Relaxed structures from a DFT study of the aqueous cleavage of the Si-O bond of SiF-O at a corner of the cube Si8O12, whose other corners bear H (a cluster model of SiO2) by acid hydrolysis with H3O⁺; 3 further explicit waters

They can include metastable forms and fragments. Learned potentials proposed many of the starting structures.

The reactants' complex (1 F, 16 H, 16 O and 8 Si atoms, charge +1, singlet), relaxed in B3LYP-D4 in a continuum of water:
41
pbc="F F F"
F 0.234 -1.815 -3.53
Si 0.665 -1.399 -2.057
O -0.511 -1.837 -1.043
Si -1.085 -1.898 0.487
O -0.004 -2.673 1.419
Si 1.505 -2.898 1.999
O 1.922 -1.595 2.887
Si 2.105 0.025 2.93
O 0.72 0.72 2.424
Si -0.496 1.036 1.401
O -1.272 -0.361 1.028
O 0.107 1.694 0.025
Si 1.229 1.544 -1.162
O 2.702 1.379 -0.498
Si 3.803 0.532 0.359
O 3.305 0.452 1.91
O 3.898 -0.979 -0.248
Si 3.22 -2.417 -0.599
O 2.537 -3.037 0.744
O 2.038 -2.172 -1.709
O 0.889 0.197 -2.024
O -4.144 0.422 0.967
O -2.425 0.164 -2.753
O -3.609 1.791 -1.144
O -1.985 3.711 -0.58
H -2.375 -2.577 0.508
H 1.551 -4.102 2.822
H 2.424 0.458 4.287
H -1.451 1.964 1.995
H 1.174 2.718 -2.026
H 5.106 1.186 0.284
H 4.217 -3.335 -1.137
H -3.146 1.144 -1.787
H -3.291 0.045 1.249
H -4.453 0.949 1.722
H -2.727 0.264 -3.67
H -2.621 -0.759 -2.524
H -3.825 1.282 -0.282
H -2.962 2.555 -0.929
H -1.852 4.323 -1.322
H -1.116 3.298 -0.426

The products' complex (1 F, 16 H, 16 O and 8 Si atoms, charge +1, singlet), relaxed in B3LYP-D4 in a continuum of water:
41
pbc="F F F"
F -3.909 0.302 -0.083
Si -2.427 -0.309 -0.007
O -1.832 -0.392 -1.504
Si -1.285 0.386 -2.837
O -1.271 1.985 -2.524
Si -0.643 3.256 -1.716
O 0.957 3.344 -2.02
Si 2.413 2.648 -1.772
O 2.434 1.189 -2.498
Si 1.793 -0.285 -2.763
O 0.22 -0.132 -3.157
O 1.911 -1.168 -1.401
Si 2.25 -1.388 0.175
O 2.637 0.019 0.894
Si 2.325 1.592 1.182
O 2.634 2.451 -0.169
O 0.754 1.762 1.583
Si -0.795 2.095 1.219
O -0.868 3.024 -0.117
O -1.564 0.686 0.922
O 0.911 -1.934 0.95
O -2.239 -1.928 3.383
O 0.165 -1.338 3.334
O -0.846 -3.648 -0.084
O -2.581 -1.771 0.658
H -2.156 0.106 -3.975
H -1.298 4.489 -2.141
H 3.465 3.497 -2.322
H 2.502 -0.944 -3.858
H 3.374 -2.318 0.305
H 3.171 2.066 2.274
H -1.428 2.783 2.342
H -2.499 -1.891 2.43
H -2.792 -1.27 3.835
H 0.319 -2.626 0.545
H 0.476 -1.549 2.383
H 0.301 -0.386 3.486
H -0.785 -3.815 -1.039
H -0.917 -4.521 0.335
H -1.991 -2.518 0.358
H -0.887 -1.552 3.392

An intermediate (1 F, 16 H, 16 O and 8 Si atoms, charge +1, singlet), relaxed in B3LYP-D4 in a continuum of water:
41
pbc="F F F"
F -3.226 1.105 -0.657
Si -1.632 0.94 -0.42
O -0.638 1.36 -1.642
Si 0.818 1.876 -2.144
O 1.772 2.109 -0.84
Si 2.63 1.423 0.367
O 3.467 0.154 -0.231
Si 3.342 -1.412 -0.676
O 2.637 -1.493 -2.144
Si 1.491 -0.931 -3.16
O 1.464 0.702 -3.08
O 0.034 -1.488 -2.686
Si -0.962 -1.992 -1.501
O -0.068 -2.78 -0.377
Si 0.911 -2.609 0.913
O 2.398 -2.185 0.409
O 0.298 -1.422 1.875
Si 0.205 0.217 2.009
O 1.609 0.864 1.507
O -1.005 0.766 1.082
O -1.729 -0.754 -0.769
O -3.537 -1.841 0.857
O -2.259 -2.436 2.887
O 0.295 4.015 1.138
O -1.792 2.844 0.081
H 0.714 3.116 -2.909
H 3.547 2.401 0.942
H 4.665 -2.027 -0.72
H 1.783 -1.36 -4.525
H -1.949 -2.92 -2.054
H 0.967 -3.854 1.675
H -0.049 0.552 3.408
H -3.005 -2.073 1.769
H -2.897 -1.388 0.224
H -4.259 -1.217 1.054
H -1.341 -2.132 2.742
H -2.565 -1.981 3.69
H 0.92 4.274 0.443
H 0.066 4.843 1.591
H -0.984 3.301 0.48
H -2.139 3.435 -0.608
